formula; system; functional; remark; result
Cu at a Si site of the [001] Σ5 (210) symmetric tilt grain boundary in C1 (CaF2-type) NiSi2; 1.30 nm² per solute atom; DFT-PBEsol; not checked against measurements; segregation energy from a substitutional site in bulk NiSi2 (negative if bound) (most stable site) 0.01 eV
S-for-Ni substitution at the coincidence-site-lattice interface of NiSi2(111) (Si-terminated) and TaN(0001) (WC-type, Ta-terminated); solute coverage 1 atom per 0.88 nm², 7:12 coincidence cell, 10.9° rotation, TaN strained -1% and -1%; RPBE; "not checked against measurements; an idealized interface, with no sites tried inside the TaN; the solute relaxes over 1 Å off that site"; segregation energy from a substitutional site in bulk NiSi2 (negative if bound) (most stable site) -2.23 eV
Al substituting for Ni at the Si-terminated NiSi2(111)/N-terminated TiN(111) coincidence interface; solute coverage 1 atom per 0.88 nm², 7:12 coincidence cell, 10.9° rotation, TiN strained -2.8% and -2.8%; DFT (r2SCAN); "not checked against measurements; an idealized interface, with no sites tried inside the TiN"; segregation energy from a substitutional site in bulk NiSi2 (negative if bound) (most stable site) -1.82 eV
Sb substituting for Si at the coincidence interface of Si-terminated NiSi2(111) with O-terminated α-quartz SiO2(0001); substituting for Si 2.2 Å from the interface plane, one solute atom per 0.88 nm², matched at 7:4 surface cells, rotated by 19.1°, SiO2 strained by 2.4% and 2.4%; DFT (r2SCAN); "not checked against measurements; an idealized interface, with no sites tried inside the SiO2; the partner has distorted"; segregation energy from a substitutional site in bulk NiSi2 (negative if bound) -1.63 eV